Simulation summary

transition-state theory on rev-vdW-DF2//r2SCAN+rVV10 predicts that (cyclopentadienyl)tris(dimethylamido)hafnium adsorbed on a full inhibitor layer of CF3COOH (bound by CF3COOH → C2O2F3* + ½ H2; 6.3 per nm²) on clean ruthenium (0001) surface (1.57 nm² cell) (remark: not checked against measurements; the adsorbed precursor is ionized, so this holds only at about one per cell; with estimated vibrations) has a Arrhenius activation energy of molecular desorption (250 °C) of 0.65 eV, a log10 of the rate constant of molecular desorption in s⁻¹ (150 °C) of 11.3 and a log10 of the rate constant of molecular desorption in s⁻¹ (250 °C) of 12.8.
transition-state theory on ωB97M-V//r2SCAN+rVV10 gives tricarbonyl(trimethylenemethane)ruthenium adsorbed on a full inhibitor layer of methanesulfonic acid (bound by MeSO3H + NH2* → CH3SO3* + NH3; 3.4 per nm²), less one molecule per cell, on amorphous Si3N4 with 4.3 NH2 and 4.3 NH per nm² (1.16 nm² cell) (remark: not checked against measurements; one patch of a glass that a learned potential made; the slab has a lower form; with estimated vibrations) a Arrhenius activation energy of molecular desorption (250 °C) of 0.60 eV, a log10 of the rate constant of molecular desorption in s⁻¹ (150 °C) of 10.4, a log10 of the rate constant of molecular desorption in s⁻¹ (250 °C) of 11.8 and a log10 of the rate constant of molecular desorption in s⁻¹ (350 °C) of 12.7.
transition-state theory on ωB97M-V//r2SCAN+rVV10 predicts that tetrakis(dimethylamido)hafnium adsorbed on a full inhibitor layer of trimethoxy(propyl)silane (bound by Si(nPr)(OMe)3 + H* → SiC5H13O2* + CH4O; 2.3 per nm²), less one molecule per cell, on hydroxylated monoclinic ZrO2(-111) facet bearing 4.5 bridging OH groups per square nanometer (1.33 nm² cell) (remark: not checked against measurements; with estimated vibrations) has a Arrhenius activation energy of molecular desorption (250 °C) of 2.73 eV, a log10 of the rate constant of molecular desorption in s⁻¹ (150 °C) of -7.4, a log10 of the rate constant of molecular desorption in s⁻¹ (250 °C) of -1.2 and a log10 of the rate constant of molecular desorption in s⁻¹ (350 °C) of 3.0.
transition-state theory on rev-vdW-DF2//r2SCAN+rVV10 gives tetrakis(tert-butoxo)hafnium adsorbed on a full inhibitor layer of pyridine (bound by pyridine → C5H4N* + ½ H2; 4.7 per nm²), less one molecule per cell, on clean tungsten (110) surface (1.48 nm² cell) (remark: not checked against measurements; with estimated vibrations) a Arrhenius activation energy of molecular desorption (250 °C) of 1.02 eV, a log10 of the rate constant of molecular desorption in s⁻¹ (150 °C) of 8.6, a log10 of the rate constant of molecular desorption in s⁻¹ (250 °C) of 11.0 and a log10 of the rate constant of molecular desorption in s⁻¹ (350 °C) of 12.5.
transition-state theory on HSE06-D3(BJ)//r2SCAN+rVV10 gives bis(ethylcyclopentadienyl)ruthenium adsorbed on a full inhibitor layer of butanoic acid (bound by nPrCOOH + OH* → C4H7O2* + H2O; 3.4 per nm²), less one molecule per cell, on amorphous SiO2 with 4.1 OH per nm² (1.45 nm² cell) (remark: not checked against measurements; one patch of a glass that a learned potential made; the slab has a lower form; with estimated vibrations) a Arrhenius activation energy of molecular desorption (250 °C) of 0.68 eV, a log10 of the rate constant of molecular desorption in s⁻¹ (150 °C) of 10.1, a log10 of the rate constant of molecular desorption in s⁻¹ (250 °C) of 11.7 and a log10 of the rate constant of molecular desorption in s⁻¹ (350 °C) of 12.7.
transition-state theory on r2SCAN+rVV10 gives HfI4 adsorbed on bare Pt(111) (1.07 nm² cell) (remark: its electronic state is in doubt) a Arrhenius activation energy of molecular desorption (250 °C) of 4.28 eV, a log10 of the prefactor of molecular desorption in s⁻¹ (250 °C) of 17.8, a log10 of the rate constant of molecular desorption in s⁻¹ (150 °C) of -33.3, a log10 of the rate constant of molecular desorption in s⁻¹ (250 °C) of -23.5, a log10 of the rate constant of molecular desorption in s⁻¹ (350 °C) of -16.9 and a log10 of the rate constant of molecular desorption in s⁻¹ (450 °C) of -12.1.
transition-state theory on r2SCAN+rVV10 gives bis(ethylcyclopentadienyl)ruthenium adsorbed on a full inhibitor layer of pyridine (bound by pyridine → C5H4N* + ½ H2; 4.6 per nm²), less one molecule per cell, on clean molybdenum (110) surface (1.54 nm² cell) (remark: not checked against measurements; with estimated vibrations) a Arrhenius activation energy of molecular desorption (250 °C) of 0.75 eV, a log10 of the prefactor of molecular desorption in s⁻¹ (250 °C) of 18.2, a log10 of the rate constant of molecular desorption in s⁻¹ (150 °C) of 9.3, a log10 of the rate constant of molecular desorption in s⁻¹ (250 °C) of 11.1 and a log10 of the rate constant of molecular desorption in s⁻¹ (350 °C) of 12.2.
transition-state theory on optB88-vdW//r2SCAN+rVV10 predicts that aniline adsorbed on 4H-SiC(0001) with 1 ML of OH (one atop each surface Si) (0.98 nm² cell) (remark: not checked against measurements; on the hexagonally stacked one of this polytype's two terraces) has a Arrhenius activation energy of molecular desorption (250 °C) of 0.64 eV, a log10 of the rate constant of molecular desorption in s⁻¹ (150 °C) of 9.4, a log10 of the rate constant of molecular desorption in s⁻¹ (250 °C) of 10.9, a log10 of the rate constant of molecular desorption in s⁻¹ (350 °C) of 11.8 and a log10 of the rate constant of molecular desorption in s⁻¹ (450 °C) of 12.5.
transition-state theory on rev-vdW-DF2//r2SCAN+rVV10 predicts that PCl3 adsorbed on bare Ge(100) slab with buckled Ge–Ge dimers in p(2×2) periodicity (1.28 nm² cell) (remark: this method missed its lab check on desorption) has a Arrhenius activation energy of molecular desorption (250 °C) of 0.60 eV, a log10 of the rate constant of molecular desorption in s⁻¹ (150 °C) of 9.5, a log10 of the rate constant of molecular desorption in s⁻¹ (250 °C) of 10.9, a log10 of the rate constant of molecular desorption in s⁻¹ (350 °C) of 11.8 and a log10 of the rate constant of molecular desorption in s⁻¹ (450 °C) of 12.4.
transition-state theory on r2SCAN+rVV10 predicts that MoCl5 adsorbed on a full inhibitor layer of butylphosphonic acid (bound by BuPO3H2 + OH* → PC4H10O3* + H2O; 1.4 per nm²), less one molecule per cell, on model native oxide of W: a-WO3, 4.1 OH nm⁻² (1.46 nm² cell) (remark: not checked against measurements; one patch of a glass that a learned potential made; with estimated vibrations) has a Arrhenius activation energy of molecular desorption (400 °C) of 1.01 eV, a log10 of the prefactor of molecular desorption in s⁻¹ (400 °C) of 17.9, a log10 of the rate constant of molecular desorption in s⁻¹ (250 °C) of 8.2, a log10 of the rate constant of molecular desorption in s⁻¹ (400 °C) of 10.4 and a log10 of the rate constant of molecular desorption in s⁻¹ (550 °C) of 11.7.
transition-state theory on r2SCAN+rVV10 gives (1-ethyl-1,4-cyclohexadiene)(ethylbenzene)ruthenium adsorbed on a full inhibitor layer of 3-hexyne (bound by hexyne → C6H9* + ½ H2; 2.8 per nm²) on clean (100)-oriented TiN surface (1.78 nm² cell) (remark: not checked against measurements; with estimated vibrations) a Arrhenius activation energy of molecular desorption (250 °C) of 0.74 eV, a log10 of the prefactor of molecular desorption in s⁻¹ (250 °C) of 19.1, a log10 of the rate constant of molecular desorption in s⁻¹ (150 °C) of 10.2, a log10 of the rate constant of molecular desorption in s⁻¹ (250 °C) of 12.0 and a log10 of the rate constant of molecular desorption in s⁻¹ (350 °C) of 13.1.
transition-state theory on rev-vdW-DF2//r2SCAN+rVV10 gives bis(ethylcyclopentadienyl)ruthenium adsorbed on a full inhibitor layer of bis(dimethylamino)dimethylsilane (bound by SiMe2(NMe2)2 + H* → SiC4H12N* + C2H7N; 3.1 per nm²), less one molecule per cell, on amorphous Ta2O5 with 4.7 OH/nm² (1.27 nm² cell) (remark: not checked against measurements; one patch of a glass that a learned potential made; the slab has a lower form; with estimated vibrations) a Arrhenius activation energy of molecular desorption (250 °C) of 0.56 eV, a log10 of the rate constant of molecular desorption in s⁻¹ (150 °C) of 11.6 and a log10 of the rate constant of molecular desorption in s⁻¹ (250 °C) of 12.9.
transition-state theory on optB88-vdW//r2SCAN+rVV10 gives methoxytrimethylsilane adsorbed on clean copper (111) surface (0.88 nm² cell) (remark: not checked against measurements) a Arrhenius activation energy of molecular desorption (250 °C) of 0.52 eV, a log10 of the rate constant of molecular desorption in s⁻¹ (150 °C) of 11.0, a log10 of the rate constant of molecular desorption in s⁻¹ (250 °C) of 12.2 and a log10 of the rate constant of molecular desorption in s⁻¹ (350 °C) of 13.0.
transition-state theory on optB88-vdW//r2SCAN+rVV10 gives BCl3 adsorbed on bare Si(100) slab with buckled Si–Si dimers in p(2×2) periodicity (1.18 nm² cell) (remark: not checked against measurements) a Arrhenius activation energy of molecular desorption (250 °C) of 1.01 eV, a log10 of the rate constant of molecular desorption in s⁻¹ (150 °C) of 4.3, a log10 of the rate constant of molecular desorption in s⁻¹ (250 °C) of 6.7, a log10 of the rate constant of molecular desorption in s⁻¹ (350 °C) of 8.2 and a log10 of the rate constant of molecular desorption in s⁻¹ (450 °C) of 9.3.
transition-state theory on optB88-vdW//r2SCAN+rVV10 predicts that Mo(CO)6 adsorbed on a full inhibitor layer of benzenethiol (bound by PhSH + OH* → C6H5S* + H2O; 2.7 per nm²) on amorphous Al2O3 with 7.2 OH/nm² (1.11 nm² cell) (remark: not checked against measurements; one patch of a glass that a learned potential made; the slab has a lower form; with estimated vibrations) has a Arrhenius activation energy of molecular desorption (250 °C) of 0.96 eV, a log10 of the rate constant of molecular desorption in s⁻¹ (150 °C) of 4.9, a log10 of the rate constant of molecular desorption in s⁻¹ (250 °C) of 7.1 and a log10 of the rate constant of molecular desorption in s⁻¹ (350 °C) of 8.6.
transition-state theory on r2SCAN+rVV10 predicts that HfCl4 adsorbed on a full inhibitor layer of hexanethiol (bound by HexSH + OH* → C6H13S* + H2O; 4.2 per nm²), less one molecule per cell, on amorphous HfO2 with 6.7 OH per nm² (1.19 nm² cell) (remark: not checked against measurements; one patch of a glass that a learned potential made; with estimated vibrations) has a Arrhenius activation energy of molecular desorption (250 °C) of 1.84 eV, a log10 of the prefactor of molecular desorption in s⁻¹ (250 °C) of 17.8, a log10 of the rate constant of molecular desorption in s⁻¹ (150 °C) of -4.2, a log10 of the rate constant of molecular desorption in s⁻¹ (250 °C) of 0.0 and a log10 of the rate constant of molecular desorption in s⁻¹ (350 °C) of 2.9.
transition-state theory on optB88-vdW//r2SCAN+rVV10 gives bis(ethylcyclopentadienyl)ruthenium adsorbed on a full inhibitor layer of acetic acid (bound by AcOH + OH* → C2H3O2* + H2O; 4.1 per nm²), less one molecule per cell, on amorphous TiO2 with 4.1 OH per nm² (1.46 nm² cell) (remark: not checked against measurements; one patch of a glass that a learned potential made; with estimated vibrations) a Arrhenius activation energy of molecular desorption (250 °C) of 1.28 eV, a log10 of the rate constant of molecular desorption in s⁻¹ (150 °C) of 3.0, a log10 of the rate constant of molecular desorption in s⁻¹ (250 °C) of 5.9 and a log10 of the rate constant of molecular desorption in s⁻¹ (350 °C) of 7.9.
transition-state theory on r2SCAN+rVV10 gives butylphosphonic acid adsorbed on disordered RuO2 adlayer on Ru(0001) with surface OH coverage of 3.8 per nm² (model of native RuOx on Ru) (1.57 nm² cell) (remark: not checked against measurements; a lower, reacted state exists; one patch of a glass that a learned potential made) a Arrhenius activation energy of molecular desorption (250 °C) of 2.19 eV, a log10 of the prefactor of molecular desorption in s⁻¹ (250 °C) of 20.8, a log10 of the rate constant of molecular desorption in s⁻¹ (150 °C) of -5.3, a log10 of the rate constant of molecular desorption in s⁻¹ (250 °C) of -0.3, a log10 of the rate constant of molecular desorption in s⁻¹ (350 °C) of 3.1 and a log10 of the rate constant of molecular desorption in s⁻¹ (450 °C) of 5.5.
transition-state theory on r2SCAN+rVV10 gives MoCl5 adsorbed on a full inhibitor layer of acetylacetone (enol) (bound by Hacac + OH* → C5H7O2* + H2O; 2.8 per nm²), less one molecule per cell, on Cu2O(100) with 5.6 bridging OH per nm² (a model of copper's native oxide) (1.43 nm² cell) (remark: not checked against measurements; with estimated vibrations) a Arrhenius activation energy of molecular desorption (400 °C) of 2.71 eV, a log10 of the prefactor of molecular desorption in s⁻¹ (400 °C) of 16.9, a log10 of the rate constant of molecular desorption in s⁻¹ (250 °C) of -9.2, a log10 of the rate constant of molecular desorption in s⁻¹ (400 °C) of -3.3 and a log10 of the rate constant of molecular desorption in s⁻¹ (550 °C) of 0.3.